Compound & Space group & Case & Method & Result \\
\hline
Zn3SnHg2S6 & P1, no. 1 & - & HSE06 hybrid DFT & theoretical minimum vertical band gap 1.990 eV \\
Pb2Cd4Se3Te3 & Cm, no. 8 & at a pressure of 4.5 GPa & r2SCAN-L & reciprocal of the direction-averaged inverse hole effective mass 0.677 m0 \\